Calculated properties

According to r2SCANh, Sc5AlB2N8 (P3m1) (at 3 GPa) has a computed energy gap of 2.80 eV.

At the DFT-HSE06 level, Co2MoNiSi5 (Cm, No. 8) (remark: doubtful) shows a computed energy gap of 0.29 eV.

At the PBEsol+D3(BJ) level, Br6CaSr2 (C2/m, No. 12) shows a computed energy gap of 4.22 eV.

According to r2SCAN+SOC, Cu2TaW3 (Cmmm, No. 65) (uniaxial strain ε = +3% along [010]) has a computed energy gap of 0.00 eV.

According to rSCAN, Ti3VAl2N2 (P-3m1) (P-3m1 order with 17% unlike pairs) has a computed energy gap of 0.00 eV.

According to DD-PBE0, Ge2O6Sn3Zn (P4mm, No. 99) has a computed energy gap of 1.46 eV.

At the DFT-r2SCAN level, B2DyFe3 (P6/mmm, No. 191) (shear strain of +4.5% between the [11-20] and [0001] directions) shows a computed energy gap of 0.00 eV.

At the DFT (LDA) level, Co2B (dicobalt boride) (I4/mcm, No. 140) (FM spin arrangement) shows a computed energy gap of 0.00 eV. Experimentally, Co2B (I4/mcm) has a band gap of 0 eV (a metal, no gap).

At the DFT-r2SCAN level, Au2AlFeO4 (R-3m) shows a computed energy gap of 0.00 eV.

At the DFT-HSE06 level, anatase-type SnO2 (I41/amd) shows a computed energy gap of 3.34 eV. In experiments on SnO2 (rutile, P42/mnm), the band gap is 3.5 eV.

At the DFT-HSE06 level, Au4Bi4Cu (I-42m, No. 121) shows a computed energy gap of 0.00 eV.

According to DFT-HSE06, Ba3FeO9Sn2 (P-3m1, No. 164) (uniaxial strain ε = -0.8% along [11-20]) has a computed energy gap of 0.00 eV.